Within r²SCAN+rVV10, non-crystalline Al$_{0.48}$Zr$_{0.31}$La$_{0.21}$O$_{1.352}$N$_{0.202}$ (remark: a learned potential made the glass) is found to have a density ρ of 4.79 g/cc.
Within r²SCAN+rVV10, non-crystalline Sb$_{57}$Te$_{28}$Se$_{15}$ (remark: a learned potential made the glass) is found to have a specific heat capacity in the harmonic approximation at 100 K of 0.176 J g⁻¹ K⁻¹, a specific heat capacity in the harmonic approximation at 150 K of 0.195 J g⁻¹ K⁻¹, a specific heat capacity in the harmonic approximation at 200 K of 0.202 J g⁻¹ K⁻¹, a specific heat capacity in the harmonic approximation at 250 K of 0.206 J g⁻¹ K⁻¹, a specific heat capacity in the harmonic approximation at room temperature of 0.208 J g⁻¹ K⁻¹ and a specific heat capacity in the harmonic approximation at 400 K of 0.210 J g⁻¹ K⁻¹.
non-crystalline Al$_{0.74}$Si$_{0.26}$O$_{0.765}$N$_{0.577}$ was studied in r²SCAN+rVV10 (remark: a learned potential made the glass), where its dielectric constant (electronic part) equals 3.33 and its zero-frequency dielectric constant equals 8.37.
Within r²SCAN+rVV10, non-crystalline (Al$_2$O$_3$)$_{0.192}$(SiO$_2$)$_{0.385}$(MgO)$_{0.333}$(P$_2$O$_5$)$_{0.09}$ (remark: a learned potential made the glass) is found to have an amorphous limit of thermal conductivity (Cahill–Pohl) at room temperature of 1.2 W m-1 K-1, a Cahill-Pohl minimum thermal conductivity at high temperature of 1.4 W m-1 K-1, a speed of sound (longitudinal) of 6.42 km s⁻¹ and a shear wave speed of 3.63 km s⁻¹.
non-crystalline Ga$_8$Si$_{29}$Te$_{63}$ was studied in DFT-r2SCAN (remark: a learned potential made the glass), where its zero-frequency dielectric constant equals 10.599.
The O$_{\mathrm{i}}$ defect in non-crystalline Zr$_{33.33}$O$_{66.67}$ (at.%) was studied in DFT-HSE06 (remark: this method missed its lab check; a learned potential made the glass; only 3 of 6 sites gave a value; often inside a band), where its trap level σ over sites (vertical transition 0 → +1, energies from E$_v$) equals 0.04 eV.
amorphous Al58La36B6 oxynitride with 39% N was studied in DFT-r2SCAN (remark: a learned potential made the glass), where its zero-frequency dielectric constant equals 17.837.
non-crystalline (ZnO)$_{0.768}$(In$_2$O$_3$)$_{0.079}$(Ga$_2$O$_3$)$_{0.051}$(SnO$_2$)$_{0.102}$ was studied in r²SCAN+rVV10 (remark: a learned potential made the glass), where its density ρ equals 5.886 g/cc, its elastic modulus equals 100.131 GPa, its cation coordination number (mean) equals 4.500, its mean bond length equals 2.015 angstrom and its formation energy relative to the pure elements equals -1.655 eV per atom.
non-crystalline (ZrO$_2$)$_{0.64}$(HfO$_2$)$_{0.36}$ was studied in r²SCAN+rVV10 (remark: a learned potential made the glass; this method failed its lab check; its conductivities tend to be low), where its harmonic (Allen-Feldman) thermal conductivity at 600 K equals 1.11 W m-1 K-1.
Within r²SCAN+rVV10, non-crystalline Si$_{0.8}$Ca$_{0.2}$O$_{0.686}$N$_{0.743}$ (remark: a learned potential made the glass) is found to have a mean Born effective charge of calcium of 2.43 e, a mean Born effective charge of nitrogen of -2.27 e, a mean Born effective charge of oxygen of -1.93 e and a mean Born effective charge of silicon of 3.15 e.
Be on Si's site in amorphous Si3N4 was studied in DFT-HSE06 (remark: this method missed its lab check in oxides; a learned potential made the glass), where its trap level σ over sites (vertical transition -1 → -2, energies from E$_v$) equals 0.71 eV.
amorphous Nb51Ti49 oxide was studied in r²SCAN+rVV10 (remark: a learned potential made the glass; this method failed its lab check; its conductivities tend to be low), where its harmonic (Allen-Feldman) thermal conductivity at 600 K equals 1.14 W m-1 K-1.